First-principles data

tetragonal Co3Pt (I4/mmm, #139) by r2SCAN meta-GGA -> shear modulus 85 GPa, Young's modulus 224 GPa
cubic nickel sulphide (P213, #198) by r2SCAN meta-GGA -> shear modulus 36 GPa, Young's modulus 96 GPa
tetragonal PdPbBi (I4mm, #107) by r2SCAN meta-GGA -> shear modulus 15 GPa, Young's modulus 40 GPa
tetragonal Bi2Nb8O7 (I4/mmm, #139) by r2SCAN meta-GGA -> shear modulus 46 GPa, Young's modulus 116 GPa
tetragonal K2ZnV2O7 (P-421m, #113) by r2SCAN+U -> shear modulus 20 GPa, Young's modulus 52 GPa
orthorhombic AuCdZn2 (Cmcm, #63) by DFT (PBEsol) -> shear modulus 28 GPa, Young's modulus 77 GPa
orthorhombic Li3B2C6 (Fmm2, #42) by DFT (PBEsol) -> shear modulus 133 GPa, Young's modulus 316 GPa
triclinic V7SbO20 (P1, #1) by r2SCAN+rVV10 -> shear modulus 44 GPa, Young's modulus 105 GPa